According to r2SCAN+D3(BJ)-ATM, the Sc<sub>2</sub>PdAg (110) surface in P4/mmm (slab thickness = 14.1 Å) has an E<sub>vac</sub> − E<sub>F</sub> of 3.56 eV.

According to HISS, Cl<sub>Br</sub><sup>×</sup> (site 1 of 2) in ReCl<sub>2</sub>Br<sub>2</sub> in Immm (supercell size: 30 atoms) has a calculated largest spacing between adjacent energy levels near the Fermi level of 2.815 eV, a calculated E<sub>LUMO</sub> − E<sub>HOMO</sub> of 2.815 eV, a total spin magnetic moment of the cell of 0.000 μ_B and a largest local spin magnetic moment μ<sub>spin</sub> of 1.589 μ_B.

At the HSE level, the ordered Sn<sub>0.25</sub>Si<sub>0.25</sub>Ge<sub>0.5</sub> (110) surface in Imm2 (H-terminated 7.8 Å slab) shows a calculated minimum direct band gap of 2.376 eV.

At the GGA-PBEsol level, the SrLaCu<sub>2</sub>Sb<sub>2</sub> (11-20) surface in P-3m1 (slab thickness = 4.4 Å) shows a surface energy per unit area of 1.01 J/m².

At the HISS level, the Ba<sub>6</sub>Sr<sub>2</sub>Pd (111) surface in Fm-3m (slab thickness = 21.6 Å) shows a calculated band gap E<sub>g</sub> of 0.00 eV.

At the GGA-PBEsol level, Sn<sub>Ge</sub> in Sc<sub>4</sub>Ge<sub>3</sub> in I-43d (x_Sn = 16.7%) shows a density of states N(E) averaged over approximately E<sub>F</sub> ± 0.4 eV of 0.534 states/eV per atom.

According to LDA, In<sub>i</sub><sup>×</sup> in In<sub>2</sub>Te in P-3m1 (54-atom cell, In-rich growth conditions) (remark: doubtful: it includes the strain energy of another functional's geometry) has a formation energy of 0.57 eV.

At the vdW-DF-cx level, the NaBGeO<sub>4</sub> (100) surface in I-4 (slab thickness = 4.8 Å) shows an E<sub>vac</sub> − E<sub>CBM</sub> of 1.90 eV.

According to GGA-PBEsol, Sb substituting for Se (next to 1 Mg and 3 Zn) in Mg2Zn2Se3Te in Cm (1 in 12) (remark: doubtful: it relaxed to a cell whose proportions differ from the given one's by over 8%) has a total spin magnetic moment of the cell of 0.998 μ_B and a largest local spin magnetic moment μ<sub>spin</sub> of 0.220 μ_B.

According to r²SCAN, C substituting for O (site 1 of 3) in Sr2Cu3O5 in Cmmm (10% C) has a density of states N(E) averaged over approximately E<sub>F</sub> ± 0.4 eV of 0.310 states/eV per atom.

According to r²SCAN, P<sub>Se</sub> (next to 2 Mo and 1 Zr) in a sheet of ZrMoSe<sub>4</sub> (1 of 24 replaced) (remark: doubtful: the result may have an error that comes from the set-up or the analysis) has a ⟨d⟩ from the doped site to its 3 NNs of 2.384 Å.

At the r²SCAN level, Ru<sub>2</sub>CoNi<sub>3</sub> in P3m1 (remark: doubtful: it includes the strain energy of another functional's geometry) shows a formation energy per atom of 0.14 eV/atom.

According to r2SCAN+rVV10, Fe<sub>Mo</sub> (next to 4 Se and 2 Te) in TaMoSe<sub>3</sub>Te in Pmm2 (x_Fe = 25%) has an a-axis lattice constant of 3.427 Å, a unit cell dimension b of 13.34 Å, a c-axis lattice parameter of 5.912 Å, a ⟨d⟩ from the doped site to its 6 NNs of 2.524 Å and a ΔV<sub>atom</sub>/V<sub>atom</sub> of -0.895 %.

At the WC level, Pb<sub>Sn</sub> (site 3 of 3) in ordered Sn<sub>0.25</sub>Si<sub>0.75</sub> in Pm (1 of 6 replaced) shows a density of states N(E) averaged over approximately E<sub>F</sub> ± 0.4 eV of 0.148 states/eV per atom.

At the GGA-PBEsol level, Mn<sub>Zn</sub> in ordered Cd<sub>0.5</sub>Zn<sub>0.5</sub>Te in P-4m2 (1 of 8 replaced) shows a substitutional energy of 0.92 eV.

At the TM level, Va<sub>Ti</sub><sup>×</sup> (site 2 of 4) in Ti<sub>4</sub>V<sub>2</sub>C<sub>3</sub>N<sub>3</sub> in P4mm (supercell size: 48 atoms) shows a density of states N(E) averaged over approximately E<sub>F</sub> ± 0.4 eV of 0.404 states/eV per atom.

At the r²SCAN level, the (010) surface of In2B2PAs3 in Cm (5.6 Å film) shows an E<sub>vac</sub> − E<sub>CBM</sub> of 4.85 eV.

At the SG4 level, the RuIr<sub>3</sub> (0001) surface in P6<sub>3</sub>/mmc (slab thickness = 10.9 Å) shows an E<sub>vac</sub> − E<sub>F</sub> of 5.44 eV.

According to r2SCAN+rVV10, the CdHgOSe (100) surface in Pca2<sub>1</sub> (slab thickness = 10.0 Å) (remark: doubtful: it includes the strain energy of another functional's geometry) has a surface energy per unit area of 0.53 J/m².

At the mTASK level, MgAg<sub>2</sub>SiTe<sub>3</sub>S in Cm shows a calculated band gap E<sub>g</sub> of 2.03 eV.

At the MACE-MPA-0 (machine-learned potential) level, Os substituting for Fe in FePd5Sb in P4/mmm (1 in 4) shows a substitutional energy of 1.71 eV.

At the vdW-DF-cx level, an ultrathin sheet of TaMo3ReS10 in #8 (1 layer) shows an E<sub>vac</sub> − E<sub>VBM</sub> of 5.26 eV.

At the GGA-PBEsol level, Cd<sub>Mg</sub> in CaMgAg<sub>4</sub> in F-43m (1 of 4 replaced) shows a density of states N(E) averaged over approximately E<sub>F</sub> ± 0.4 eV of 0.477 states/eV per atom.

According to PET-OMAD-S (machine-learned potential), Ti<sub>Zr</sub> in Zr<sub>2</sub>Rh<sub>2</sub>Ag in P4/mbm (1 of 12 replaced) has a substitutional energy of 0.37 eV.

According to LDA, the Zr<sub>5</sub>Zn<sub>4</sub>Ga (110) surface in P4/mmm (slab thickness = 8.7 Å) has an E<sub>vac</sub> − E<sub>F</sub> of 4.08 eV.

According to r2SCAN+D3(BJ)-ATM, Ti<sub>4</sub>NbAl<sub>5</sub> in Cm has a density of states N(E) averaged over approximately E<sub>F</sub> ± 0.4 eV of 0.704 states/eV per atom.

At the GGA-PBEsol level, the BaO<sub>3</sub> (010) surface in Aea2 (slab thickness = 3.6 Å) shows a calculated minimum direct band gap of 2.771 eV.

According to TM, the AgTeI (100) surface in C2/m (slab thickness = 10.9 Å) has an E<sub>vac</sub> − E<sub>CBM</sub> of 4.93 eV.

According to r²SCAN, Si substituting for C in Ti3TaC in C2/m (1 in 6) has a substitutional energy of 2.88 eV.

At the HSE level, MgIn<sub>12</sub>Sn<sub>3</sub> in P4/mmm shows a density of states N(E) averaged over approximately E<sub>F</sub> ± 0.4 eV of 0.387 states/eV per atom.

At the r²SCAN level, Cu<sub>Mg</sub> in ilmenite-type MgGeO<sub>3</sub> in R-3 (1 of 8 replaced) shows a total spin magnetic moment of the cell of 1 μ_B and a largest local spin magnetic moment μ<sub>spin</sub> of 0.683 μ_B.

According to r2SCAN+rVV10, VCu5Al2 in Pmmm has a density of states N(E) averaged over approximately E<sub>F</sub> ± 0.4 eV of 0.287 states/eV per atom and a largest local spin magnetic moment μ<sub>spin</sub> of 1.974 μ_B.